Simulation summary

Compound  Symmetry  Theory  Result
Ti4Ga5Al  P4/m  r2SCAN  C11 213 GPa; C12 64.1 GPa; C13 79.5 GPa; C33 198 GPa; C44 107 GPa; C66 72.2 GPa
SrAuAs  P63/mmc  HSE06  theoretical band gap 0.00 eV
AuMg2Pd  No. 123  r2SCAN  Vzz(Mg) -0.04 ×10²¹ V/m²; magnesium electric field gradient (EFG) asymmetry parameter 0.00; Mg quadrupolar coupling magnitude 0.206 MHz; highest Mg NQR frequency 0.062 MHz; Vzz(Pd) 1.68 ×10²¹ V/m²; palladium electric field gradient (EFG) asymmetry parameter 0.00
AlMgPt  No. 189  r2SCAN  platinum 5d density of states at the Fermi energy per eV per platinum atom 0.16; aluminum 3p density of states at the Fermi energy per eV per aluminum atom 0.44
CrPdPt6  No. 123  r2SCAN  mean atomic volume 15.0 Å³ per atom
CsCl-type OsZr  -  r2SCAN  interband imaginary permittivity ε″ at 3 eV 25; interband imaginary permittivity ε″ at 5 eV 15
Tl2PtI4  P4/mmm  r²SCAN+rVV10  mean atomic volume 39.4 Å³ per atom
Cu4LaMg  No. 216  r2SCAN  g(EF) 0.49 per eV per atom